Simulation summary

a-InGaZnO (In:Ga:Zn = 1:1:2), Ga atom (with a share of the trapped electrons; neighbours O at 1.88, 1.89 and 1.90 Å; nearest metal In at 2.67 Å; 1.61 Å from the defect) at an O vacancy (charge 0; the missing O was bonded to 1 In, 1 Ga and 2 Zn; nearest metals Ga at 1.6 Å, In at 1.6 Å, Zn at 2.7 Å, Zn at 2.9 Å and Ga at 3.1 Å) / r²SCAN (remark: such values missed their lab check; a learned potential made the glass; the sign means little, as η is near 1) / ⁷¹Ga quadrupole coupling C_Q (eQV_zz/h) -13.7 MHz / electric field gradient asymmetry parameter 0.90
VSi2 (P6222), free-standing 1.07 nm thick (10-11) film, 23 atomic layers, both faces Si-terminated and cut 0.60 Å above the next Si layer, 300 K, current along [11-2-3] / r²SCAN (remark: not checked against measurements; magnetic here, unlike the bulk, perhaps spuriously; functionals differ widely on its moments) / ballistic conductance per unit width at E − E_F = -0.2 eV 3.36 G₀/nm / ballistic conductance per unit width at E − E_F = -0.1 eV 3.74 G₀/nm / ballistic conductance per unit width at E − E_F = +0.1 eV 3.04 G₀/nm / ballistic conductance per unit width at E − E_F = +0.2 eV 3.42 G₀/nm
zinc-blende GaP, P_Ga defect, charge -1, spin 1/2, about C3v symmetry, nucleus: P with 3 P at 2.29 to 2.30 Å, part of the defect and with the most spin / DD-PBE0 on HSE06 geometries (remark: the isotropic part lacks core polarization) / ³¹P isotropic hyperfine interaction a_iso 1785 MHz / axial hyperfine parameter b of phosphorus-31 (with A∥ = a + 2b) 95.6 MHz
GeSe2 in non-crystalline form, one CO2 molecule, at one cell's bottleneck, centred 1.75 Å from the nearest atom of the undisturbed glass, closest contact C to Se 2.99 Å, at the transition state / r2SCAN+rVV10 (remark: a learned potential made the glass; counted from a lower form of the glass) / highest harmonic vibrational wavenumber of the guest in the rigid glass 2380 cm⁻¹ / harmonic vibrational frequency of the guest's 2nd highest mode with the glass atoms frozen 1340 cm⁻¹ / guest harm. vib. freq. (3rd highest, glass fixed) 570 cm⁻¹ / rigid-host harmonic frequency ω of guest mode 4 (in descending order of frequency) 560 cm⁻¹ / rigid-host harmonic frequency ω of guest mode 5 (in descending order of frequency) 170 cm⁻¹ / rigid-host harmonic frequency ω of guest mode 6 (in descending order of frequency) 140 cm⁻¹
wurtzite GaN (P63mc), Li_i-Mn_Ga, charge +1, spin 2, about C1 symmetry, nucleus: Li with 3 N at 1.93 to 1.97 Å, 5 Ga at 2.33 to 2.44 Å and 1 Mn at 2.35 Å, part of the defect, 2.35 Å from the atom with the most spin / HSE / smallest-magnitude principal component of the ⁷Li HFC tensor -0.90 MHz / intermediate-magnitude principal component of the ⁷Li HFC tensor -1.14 MHz / A(⁷Li) principal value (largest in magnitude) 6.06 MHz
the gas-phase ligand exchange NbI5 + Al(C2H5)3 → Nb(C2H5)I4 + Al(C2H5)2I / ωB97X-D3(BJ) / distance between the newly bonded Nb and C atoms in the first product 2.15 angstrom / first-product Mayer bond order for the newly created Nb–C bond 1.09 / q_Nb (Hirshfeld, product 1) 0.54 e / length of the newly formed Al–I bond in the second product 2.47 angstrom / Mayer's bond order for the new aluminum-iodine bond in the second-listed product 1.15 / q(Al) (Hirshfeld, second product) 0.51 e
4H-SiC, V_C-S_C, on the hexagonal site of C and the hexagonal site of C, net spin 1 μB at charge +1 and 0 μB at charge 0 / r²SCAN (remark: such barriers missed their lab check, and real ones can be far lower) / classical barrier to electron trapping by the defect in charge state +1, from configuration-coordinate curves 0.40 eV / ΔE_b for e⁻ capture (Marcus), initial charge state +1 0.32 eV / classical hole capture barrier at charge 0 from the configuration coordinate diagram 0.71 eV / E_b (Marcus), hole capture, q = 0 0.29 eV
Al3Sc (Pm-3m), randomly placed Ru atoms on Al sites, 2.9 per 100 lattice sites, or 4% of the Al sites / LDA on PBEsol geometries / g(E_F), electronic density of states per atom at the Fermi level 0.38 states/(eV atom)